| Formula | Symmetry | Case | Functional | Result | experiment |
|---|---|---|---|---|---|
| Zr4PtIn2Ga | No. 107 | - | GGA-PBEsol | calculated band gap 0.00 eV | - |
| ordered CsBaP0.5As0.5 | No. 99 | - | B1WC | volume 42.3 Å³/atom | - |
| Ti2Rh4Ni2B | No. 139 | +2% uniaxial deformation along [110], cell otherwise fixed | MACE-MPA-0 (machine-learned potential) | energy relative to the unstrained cell 5.577 meV/atom; uniaxial stress, positive in tension 6.708 GPa | - |
| Nb3B4 | Immm | +1% biaxial strain in the (100) plane | HSE | calculated band gap 0.00 eV | unstrained Nb3B4 (Immm): band gap = 0 eV (metallic, no gap) |
| Au8Ag3 | C2/m | +3% biaxial strain in the (001) plane | r²SCAN | volume 17.7 Å³/atom | - |
| Ta3PtS4Te4 | R3m | - | GGA-PBEsol | density of states within about 0.4 eV of the Fermi level 0.593 states/eV per atom | - |
| PtNi7 | No. 187 | +1.2% biaxial strain parallel to (0001) | r²SCAN | density of states within about 0.2 eV of the Fermi level 1.458 states/eV per atom; spin polarisation near the Fermi level -79.11 %; largest spin moment on one atom 0.841 μB; mean in-plane stress, positive in tension 4.321 GPa | - |
| MoRu6Co3 | No. 156 | +2% biaxial strain parallel to (10-10) | SevenNet-l3i5 (machine-learned potential) | energy relative to the unstrained cell 10.44 meV/atom; mean in-plane stress, positive in tension 6.115 GPa | - |
| ordered In0.25Al0.75As0.75P0.25 | No. 38 | - | SevenNet-l3i5 (machine-learned potential) | volume 24.1 Å³/atom | - |
| SnHg3S4 | P-43m | +2% biaxial strain in the (001) plane | PET-OMAD-S+D3(BJ) (machine-learned potential) | volume 26.3 Å³/atom | - |
| CoPtCu6 | P-6m2 | - | PET-OMat-S (machine-learned potential) | elastic constant C44 40.77 GPa; Poisson's ratio (Hill average) 0.354; longitudinal speed of sound in a polycrystal 4.520 km/s; transverse speed of sound in a polycrystal 2.146 km/s; elastic Debye temperature 311.1 K | - |
| Zr2FeZn3 | No. 194 | - | SOGGA11 | density of states within about 0.4 eV of the Fermi level 1.054 states/eV per atom; spin polarisation near the Fermi level -17.02 % | - |